DFT results

Calculations on Fe₅Al₂ (R3̄m, no. 166) with DFT-r2SCAN yield a plasma frequency of 5.91 eV, a Fermi-surface rms average of v_F of 4.59 ×10⁵ m/s, a product of electrical resistivity ρ and carrier mean free path λ of 9.19 ×10⁻¹⁶ Ω m², a minimum plasma energy ħω_p of 5.53 eV, a Drude plasma energy (maximum over directions) of 6.10 eV and a product of resistivity and electron mean free path along the most favourable axis of 9.04 ×10⁻¹⁶ Ω m². With DFT-r2SCAN, we obtain for MnRhCuSn (F-43m) a reflectance at 450 nm of 45 %, a reflectance at 550 nm of 43 %, a reflectance at 633 nm of 47 % and a reflectance at 650 nm of 46 %. With DFT-r2SCAN, we obtain for CaYNi₄Sn₂ (P6̄m2, no. 187) a cell volume per atom of 19 Å³/atom. With r2SCAN+rVV10, we obtain for BaPbIn2Br6 (R3) a m_e* of 0.96 m_0. Calculations on K5NpF9 (Cmc21) with r2SCAN+U yield a K 3p orbital occupancy per atom of 6.0, a potassium 3p band centre (filled states only, valence band top at zero) of -11.59 eV, a Np 6d orbital occupancy per atom of 1.2, a neptunium 6d band centre (filled states only, valence band top at zero) of -4.16 eV, a Np 5f orbital occupancy per atom of 3.6 and a neptunium 5f band centre (filled states only, valence band top at zero) of -0.86 eV. With DFT-r2SCAN, we obtain for ZrIr₂Zn (Fm3̄m, no. 225) a theoretical band gap in the presence of spin-orbit coupling of 0.00 eV. Calculations on Ac₂Be₂SiO₇ (P4̄2₁m, no. 113) with DFT-r2SCAN yield a m*_DOS (electrons) of 0.44 m_0, an electron effective density of states (Nc) at 300 K of 7.4e+18 cm⁻³, an energy distance from the lowest conduction band to the next of 0.97 eV, an effective hole mass of 2.4 m_0, a density of states effective mass of holes of 2.4 m_0 and a N_v at 300 K of 9.1e+19 cm⁻³. Calculations on Fe7Co (Pmmm) with DFT-r2SCAN yield a plasma frequency of 6.08 eV, a Fermi-surface rms average of v_F of 5.24 ×10⁵ m/s, a product of electrical resistivity ρ and carrier mean free path λ of 9.20 ×10⁻¹⁶ Ω m², a minimum plasma energy ħω_p of 5.95 eV, a Drude plasma energy (maximum over directions) of 6.15 eV and a product of resistivity and electron mean free path along the most favourable axis of 7.59 ×10⁻¹⁶ Ω m². Calculations on CaMoF₅ (C2/c, no. 15) with r2SCAN+U yield a N_v at 300 K of 2.7e+20 cm⁻³ and a splitting between the top valence band and the next same-spin band of 0.13 eV. With DFT-r2SCAN, we obtain for YPt6Ge (P4/mmm) a reflectance at 450 nm of 59 %, a reflectance at 550 nm of 56 %, a reflectance at 633 nm of 55 % and a reflectance at 650 nm of 55 %. With DFT-r2SCAN, we obtain for Ba3YbRu2O9 (P63/mmc) a fractional change in magnetic moment per fractional change in volume of 0.20 and a bulk modulus under hydrostatic loading of 125 GPa. With DFT-r2SCAN, we obtain for TiPt5Ga (P4/mmm) a shortest Pt–Ga distance of 2.55 angstrom, a NN Pt–Pt separation of 2.76 angstrom and a shortest Ti–Pt distance of 2.76 angstrom.